Within rev-vdW-DF2, SrGe$_{2}$P$_{2}$ (#166) is found to have a density of states within about 0.2 eV of the Fermi level of 0.057 states/eV per atom.

The (110) surface of Fe2Ni3Cu (P4/mmm) (5.3 Å film) was studied in HSE, where its density of states within about 0.2 eV of the Fermi level equals 0.251 states/eV per atom and its largest spin moment on one atom equals 3.370 μB.

A (1 1 0)-oriented surface of ScSbSe (#129) (film 5.4 angstroms in thickness) was studied in r²SCAN (remark: doubtful), where its density of states within about 0.2 eV of the Fermi level equals 0.581 states/eV per atom.

Within optB86b-vdW, a (1 1 0)-oriented surface of WPt$_{4}$ (#87) (film 4.4 angstroms in thickness) is found to have a density of states within about 0.2 eV of the Fermi level of 1.120 states/eV per atom.

Within GGA-PBEsol, the (10-11) surface of Rh2Co3 (R-3m) (8.9 Å film) is found to have a density of states within about 0.2 eV of the Fermi level of 1.387 states/eV per atom, a spin polarisation near the Fermi level of -29.10 % and a largest spin moment on one atom of 1.909 μB.

A (1 0 0)-oriented surface of Ru$_{3}$RhAl$_{4}$ (#139) (film 6.3 angstroms in thickness) was studied in HSE (remark: doubtful), where its density of states within about 0.2 eV of the Fermi level equals 0.320 states/eV per atom.

A (1 0 1)-oriented surface of SrRuGa (#129) (film 7.5 angstroms in thickness) was studied in r²SCAN (remark: doubtful), where its density of states within about 0.2 eV of the Fermi level equals 0.428 states/eV per atom.

Within HSE, a (0 0 1)-oriented surface of Au$_{8}$Zn$_{2}$Sn (#12) (film 12.8 angstroms in thickness) (remark: doubtful) is found to have a density of states within about 0.2 eV of the Fermi level of 0.208 states/eV per atom.

LaZn$_{3}$Si (#107) was studied in GGA-PBEsol, where its density of states within about 0.2 eV of the Fermi level equals 0.279 states/eV per atom, its shear modulus (Hill average) equals 57.26 GPa, its Young's modulus (Hill average) equals 141.4 GPa, its elastic constant C11 equals 154.2 GPa, its elastic constant C12 equals 48.89 GPa and its elastic constant C13 equals 64.98 GPa.

Within HSE, a (1 0 0)-oriented surface of V$_{5}$Al$_{3}$ (#119) (film 9.2 angstroms in thickness) is found to have a density of states within about 0.2 eV of the Fermi level of 0.500 states/eV per atom.

Within DFT-LDA, the (100) surface of CaAg2GaS4 (I-42m) (13.6 Å film) is found to have a density of states within about 0.2 eV of the Fermi level of 0.391 states/eV per atom.

Within optPBE-vdW, a (0001)-oriented surface of Ba$_{3}$MnN$_{3}$ (#176) (film 5.4 angstroms in thickness) is found to have a density of states within about 0.2 eV of the Fermi level of 0.682 states/eV per atom, a spin polarisation near the Fermi level of 6.20 % and a largest spin moment on one atom of 0.010 μB.